formula  symmetry  system  method  remark  result
Cs2RbFe(CN)6  #14  (10-1) surface plane, outermost layer N, subsurface C, N and N  r²SCAN  -  surface energy γ 0.2 J/m2
Ag2MgSnSe4  #82  (112) surface plane, outermost layer Se (out of 4 Se), subsurface Ag2MgSn, from the bulk band edges  HSE  -  EA 5.7 eV
Ho3FeB7  Cmcm  (001) surface, ending in Ho over B and, on the other side, ending in B over B and HoFeB  r²SCAN  -  averaged surface energy E_surf 2.47 J/m2; mean surface stress (fxx + fyy)/2 (tension positive) 1.9 N/m
Ba2PdPtIn4  #38  (010) surface plane, outermost layer Ba2PdPtIn4, subsurface Ba2PdPtIn4  r²SCAN  -  mean in-plane tensile surface stress 0.7 N/m
zinc-blende GaAs  #216  pair made of C on the As site and Si on the Ga site (CAs–SiGa)  r²SCAN  -  complex binding energy for (C_As-Si_Ga)^{0} from C_As^{-} + Si_Ga^{+} (isolated defects minus complex) 0.45 eV
In2O(PO4)  #2  Cl on the O site (ClO), 2i site at (0.26, 0.99, 0.04), under the growth conditions most favorable for the defect  r²SCAN with HSE06 band edges  further charges may be stable  ΔHf (EF = E_VBM + Eg/2) 0.95 eV
2H-WSe2  -  pair made of Nb on the W site and O on the Se site (NbW–OSe)  HSE  shallow levels aren't counted  max. stable charge state 0 e; q_min (most negative stable charge) -1 e
Nb3Se4  #176  -  r²SCAN  -  E_form -1.0 eV per atom
Zn0.5Mg0.5GeO3  #148  random-alloy phase  r²SCAN  -  mixing energy per atom (ΔE_mix) -0.9 meV per atom; enthalpic interaction parameter -0.017 eV per shared site; mass per unit volume 5.62 g/cc; relative volume of mixing ΔV_mix/V_Vegard 0.0 %
C4H4CaO6  #15  F on the O site (FO), 8f (0.1, 0.46, 0.8), at equilibrium with the competing phases the host would decompose into  r²SCAN+rVV10 with HSE06 band edges  -  ΔHf (EF = E_VBM + Eg/2) 1.09 eV
YCu2O4  #88  (101) surface plane, outermost layer O, subsurface O and 3 Cu  r²SCAN  -  E_vac − EF 6.5 eV
InAl2As3  #9  Al self-interstitial (Al_i)  r²SCAN+rVV10 with HSE06 band edges  further charges may be stable  ε(2+/3+) − Ev 0.86 eV; Ec − ε(2+/3+) 1.17 eV; ε(+/2+) − Ev 1.21 eV; Ec − ε(+/2+) 0.83 eV; ε(0/+) − Ev 2.02 eV; Ec − ε(0/+) 0.01 eV
Ag3Ga2AlSe6  #82  (105) surface plane, outermost layer Ag, subsurface Se, Ag, GaSe, Se, GaSe, Ag, Se, Ag and AlSe, from the bulk band edges  r²SCAN  -  ionization energy 5.7 eV
Ca2SiB2O7  #113  N on the O site (NO), Wyck. 8f, x/a = 0.08, y/b = 0.18, z/c = 0.81  DD-RSH-CAM  -  ε(+/2+) − Ev 2.12 eV; Ec − ε(+/2+) 7.66 eV; ε(0/+) − Ev 2.36 eV; Ec − ε(0/+) 7.43 eV; ε(−/0) − Ev 4.13 eV; Ec − ε(−/0) 5.65 eV
ScAlCO  #186  H interstitial (H_i), optimal growth conditions for forming the defect  r²SCAN with HSE06 band edges  -  ΔHf (EF = E_VBM + Eg/2) 1.33 eV
RbDyGe2I8  P-1  -  r²SCAN+rVV10  -  V/N 40 Å^3/atom
Au3SnP7  P21/m  O on P's site, site 4f at 0.28 0.09 0.2, in the growth that favours it most  r²SCAN with HSE06 band edges  -  ΔHf (EF = E_VBM + Eg/2) 2.36 eV
anticotunnite Mg2Si  -  (101) surface plane, outermost layer MgSi, subsurface Mg  r²SCAN  -  mean in-plane tensile surface stress 0.4 N/m
ordered Mg0.5Hg0.5Cl2  #12  -  HSE  -  calculated bandgap in the monolayer limit 4.01 eV
HgCdO2  R-3m  (11-20) surface, ending in HgCdO2 over HgCdO2  r²SCAN  -  surface energy γ 0.6 J/m2
Y3InO6  #148  Cl on the O site (ClO), Wyck. 18f, x/a = 0.03, y/b = 0.21, z/c = 0.4  r²SCAN with HSE06 band edges  -  number of unpaired electrons per defect of charge +1 0.00; number of unpaired electrons per defect of charge 0 1; number of unpaired electrons per defect of charge -1 0.00
Mg3BN3  P4/mmm  N vacancy, site 1c at 0.5 0.5 0  HSE  further charges may be stable  ε(2+/3+) − Ev 0.11 eV; Ec − ε(2+/3+) 1.15 eV; ε(+/2+) − Ev 0.72 eV; Ec − ε(+/2+) 0.54 eV; ε(0/+) − Ev 1.24 eV; Ec − ε(0/+) 0.02 eV
Hf0.625Zr0.375SiO4  I41/amd  random alloy  HSE  -  calculated E_gap with SO coupling 6.61 eV
3R-WS2  #160  Cl on the S site (ClS), site at 0 0 0.42, multiplicity 3, Wyckoff letter a  r²SCAN+rVV10 with HSE06 band edges  -  ε(0/+) − Ev 1.12 eV; Ec − ε(0/+) 0.49 eV; ε(−/0) − Ev 1.46 eV; Ec − ε(−/0) 0.15 eV